First-principles data

* KBe2BO3F2 [R32], started as R32: rSCAN (remark: doubtful: it includes the strain energy of another functional's geometry) total energy with respect to the R-3c structure 0.010 meV per atom
* Ag2F3 [R-3c, no. 167], input structure in space group R-3: PET-MAD-S 1.6 (machine-learned potential) total energy with respect to the R-3c structure 0.00 meV per atom
* carbon diselenide [Pa-3, no. 205]: MACE-MPA-0 (machine-learned potential) (remark: doubtful: it includes the strain energy of another functional's geometry) total energy with respect to the R-3c structure 880.3 meV per atom
* Sc2O3 [P-3m1]: PBEsol total energy with respect to the R-3c structure 74.25 meV per atom
* elemental nitrogen [P6_3/mmc, no. 194]: rev-vdW-DF2 total energy with respect to the R-3c structure 7.70 meV per atom
* YFeO3 [Imma]: BEEF-vdW (remark: doubtful: it includes the strain energy of another functional's geometry) total energy with respect to the R-3c structure -8.66 meV per atom
* KAgCl3 [R-3c, no. 167], input structure in space group R3c: PET-OMat-S (machine-learned potential) total energy with respect to the R-3c structure 0.16 meV per atom